Computed values

TASK run on hydrogen at an interstitial site near the junction of orthorhombic-phase Hf0.5Zr0.5O2(100) and amorphous Al2O3, 2.5 Å from interface 2 in a-Al2O3, bonded to 1 O for q = +1 and to 2 Al for q = -1 (remark: one site in one model; one charge is only metastable; the same calculation in HSE06 missed its lab check) finished: ε(+1/0) − E_VBM (orthorhombic Hf0.5Zr0.5O2) = 5.67 eV
HISS run on O vacancy with added Cl near the interface of orthorhombic Hf0.5Zr0.5O2(100) on amorphous SiO2, 0.3 Å from interface 1, on the orthorhombic Hf0.5Zr0.5O2 side (remark: one site in one model; includes a wider rearrangement of the stack; the same calculation in HSE06 missed its lab check) finished: ε(+3/+1) − E_VBM (orthorhombic Hf0.5Zr0.5O2) = 1.37 eV, ε(+1/-1) − E_VBM (orthorhombic Hf0.5Zr0.5O2) = 5.29 eV